Calculated properties

Q: What does rev-vdW-DF2 give for Mo₄Se₅Te₃ in Pm?
A: The mean distance from the Mo site to its 6 nearest neighbours is 2.613 Å.

Q: What does DFT (PBEsol) give for Hf2TiMoO8 in P2?
A: The mean distance from the Mo site to its 6 nearest neighbours is 2.006 Å.

Task: estimate the r2SCAN+rVV10 result for MoPtSe4 in C2/m.
Answer: mean distance from the Mo site to its 6 nearest neighbours 2.543 Å

Q: What does DFT (PBE) give for Mo3NbO8 in P2/m?
A: The mean distance from the Mo site to its 6 nearest neighbours is 2.047 Å.

Q: What does DFT (PBEsol) give for HfMo₄N₅ in C2/m?
A: The mean distance from the Mo site to its 6 nearest neighbours is 2.189 Å.

Q: What does DFT (r2SCAN) give for WMo₃O₈ in P2/m?
A: The mean distance from the Mo site to its 6 nearest neighbours is 2.020 Å.

Q: What does rev-vdW-DF2 give for MoTiSe₃Te in P2₁/m?
A: The mean distance from the Mo site to its 6 nearest neighbours is 2.668 Å.

Task: estimate the DFT (PBE) result for HfMo₂IrO₈ in C2/m.
Answer: mean distance from the Mo site to its 6 nearest neighbours 2.011 Å